Simulation summary

amorphous form of InGaZnO4, O atom (bonded to 2 In and 1 Zn; 3.65 Å from the defect) at an O vacancy (charge +2; the missing O was bonded to 2 In and 1 Zn; nearest metals Zn at 2.1 Å, In at 2.2 Å, In at 2.4 Å, Ga at 3.1 Å and Ga at 3.4 Å)
functional: HSE06 on r2SCAN geometries
remark: such values missed their lab check; a learned potential made the glass
¹⁷O quadrupole coupling C_Q (eQV_zz/h): 4.26 MHz